{"formula": "ordered Mg₀.₅Zn₀.₅Hf₀.₂₅Zr₁.₇₅", "sg": "I4mm", "xc": "PBEsol", "longitudinal speed of sound in a polycrystal [km/s]": 4.308, "transverse speed of sound in a polycrystal [km/s]": 2.203, "elastic Debye temperature [K]": 266.4}